Simulation summary

Task: estimate the r²SCAN+D4 result for P4O9 [R3m, rhombohedral].
Answer: density 1.42 g/cm³